Computed values

AlCoIrTi (F-43m), at p = 4 GPa by WC => average Fermi velocity 3.361 10⁵ m/s, largest local spin magnetic moment μ_spin 0.898 Bohr magnetons
Cs4Li4STe3 (I4mm) by DD-r²SCANH => calculated VBM–CBM gap 3.92 eV